## alpha-MoB2 (P6/mmm), Br substituting for B, 1 in 16
DFT-PBEsol results
density of states within about 0.4 eV of the Fermi level: 0.412 states/eV per atom

## tetragonal Ir5GaAl4 (P4/mmm)
HSE12s results
density of states within about 0.4 eV of the Fermi level: 0.260 states/eV per atom

## tetragonal V5RuGa2 (P-4m2)
DFT-r2SCAN results
density of states within about 0.4 eV of the Fermi level: 0.963 states/eV per atom

## Y2Ni4Ga3Si (P-4m2), neutral Ni-on-Ga antisite (4-fold site), 30-atom cell
DFT-HSE06 results
density of states within about 0.4 eV of the Fermi level: 0.491 states/eV per atom

## monoclinic Pt2S2SeTe (Cm), neutral antisite sulfur on the platinum sublattice (next to 3 S, 1 Se and 2 Te), simulation box of 36 atoms
HSEsol results
density of states within about 0.4 eV of the Fermi level: 0.110 states/eV per atom

## orthorhombic LaInAl (Pnma), thallium dopant on an indium site, 12.5% Tl-doped
DFT-PBEsol results
density of states within about 0.4 eV of the Fermi level: 0.687 states/eV per atom

## double perovskite Ba2YMoO6, lanthanum dopant on an yttrium site, 1 out of 4
DFT-HSE06 results
density of states within about 0.4 eV of the Fermi level: 0.312 states/eV per atom

## cubic ZrNbAl4 (F-43m), neutral missing niobium atom, simulation box of 24 atoms
r2SCAN-L results
density of states within about 0.4 eV of the Fermi level: 0.526 states/eV per atom

## BaZrIr (P4/nmm), neutral Zr interstitial, 24-atom cell
DFT-HSE06 results
density of states within about 0.4 eV of the Fermi level: 0.689 states/eV per atom

## orthorhombic Cu3AsS2Se2 (Fmm2)
DFT (LDA) results
density of states within about 0.4 eV of the Fermi level: 0.334 states/eV per atom

## triclinic Ti2MoAl2 (P-1)
DFT-PBEsol results
density of states within about 0.4 eV of the Fermi level: 0.716 states/eV per atom

## Sr2MgIn3Al4 (P-4m2), Ga substituting for Al (site 1 of 3), 1 in 16
DFT-r2SCAN results
density of states within about 0.4 eV of the Fermi level: 0.245 states/eV per atom

## tetragonal Ca4Bi2Sb (I-42d), neutral antisite antimony on the bismuth sublattice, simulation box of 28 atoms
DFT-r2SCAN results
density of states within about 0.4 eV of the Fermi level: 0.582 states/eV per atom

## rhombohedral CuGePS (R3m), gallium dopant on a germanium site, 1 out of 13
N12 results
density of states within about 0.4 eV of the Fermi level: 0.160 states/eV per atom

## monoclinic ZrTi4Mn (C2/m), tantalum dopant on a zirconium site, 25% Ta-doped
DFT-r2SCAN results
density of states within about 0.4 eV of the Fermi level: 0.899 states/eV per atom

## YScIr (Pnma)
r2SCAN+SOC results
density of states within about 0.4 eV of the Fermi level: 0.822 states/eV per atom

## Co2Al2Si (P-3m1), In substituting for Al, 1 in 12
DFT-PBEsol results
density of states within about 0.4 eV of the Fermi level: 0.591 states/eV per atom

## tetragonal CrFeNi6 (P4/mmm), neutral antisite chromium on the nickel sublattice (next to 4 Cr and 8 Ni), simulation box of 32 atoms
DFT-PBEsol results
remark: doubtful
density of states within about 0.4 eV of the Fermi level: 1.103 states/eV per atom
spin polarisation near the Fermi level: 2.07 %
net spin moment of the cell: 25.08 μB
largest spin moment on one atom: 2.900 μB

## orthorhombic RuRhAl12 (Amm2)
DFT-HSE06 results
density of states within about 0.4 eV of the Fermi level: 0.256 states/eV per atom

## ZrMo2VS8 (Pmm2), Cl substituting for S (next to 2 Mo and 1 V), 1 in 16
optB88-vdW results
density of states within about 0.4 eV of the Fermi level: 0.452 states/eV per atom

## orthorhombic Ba2AuCu3As4 (C222), zinc dopant on an arsenic site (site 1 of 3), 1 out of 12
GAM results
density of states within about 0.4 eV of the Fermi level: 0.351 states/eV per atom

## hexagonal Cu6ZnGa (P-6m2)
v2-sregTM results
density of states within about 0.4 eV of the Fermi level: 0.292 states/eV per atom

## tetragonal Sc3RuAl2 (P4/mmm)
WC results
density of states within about 0.4 eV of the Fermi level: 0.407 states/eV per atom

## ZrNb2Si2C5 (P3m1), Al substituting for Si (site 2 of 2), 1 in 8
DFT-r2SCAN results
density of states within about 0.4 eV of the Fermi level: 0.225 states/eV per atom

## trigonal Zr3PtPd2Al3 (P31m), nickel dopant on a palladium site, 1 out of 6
DFT-HSE06 results
density of states within about 0.4 eV of the Fermi level: 0.467 states/eV per atom

## monoclinic YNi4Cu8 (C2/m), neutral missing copper atom (10-fold site), simulation box of 26 atoms
DFT (LDA) results
density of states within about 0.4 eV of the Fermi level: 0.651 states/eV per atom

## tetragonal PdRh2S4 (I41/amd), neutral antisite sulfur on the rhodium sublattice, simulation box of 28 atoms
r2SCAN+rVV10 results
density of states within about 0.4 eV of the Fermi level: 0.475 states/eV per atom

## A15 Mo3Ge (Pm-3n), tungsten dopant on a molybdenum site, 16.7% W-doped
r2SCAN+D3(BJ) results
density of states within about 0.4 eV of the Fermi level: 0.466 states/eV per atom

## TaW3S4Se4 (Cm), As substituting for Se (site 4 of 4), 1 in 8
HSE06+D3(BJ) results
density of states within about 0.4 eV of the Fermi level: 0.194 states/eV per atom

## mitrofanovite Pt3Te4 (R-3m), Mo substituting for Pt (next to 3 Pt and 3 Te), 1 in 12
DFT-PBEsol results
density of states within about 0.4 eV of the Fermi level: 0.376 states/eV per atom

## Y2Ru3CoSi4 (P-4m2), neutral Ru vacancy (site 2 of 3), 30-atom cell
DFT-HSE06 results
density of states within about 0.4 eV of the Fermi level: 0.350 states/eV per atom

## rhombohedral Ag9Cu9Al17In (R3m)
TM results
density of states within about 0.4 eV of the Fermi level: 0.303 states/eV per atom